Simulation summary

r2SCAN meta-GGA predicts that Pd5Au5In2 (space group C2/m) has a bulk modulus of 156 GPa.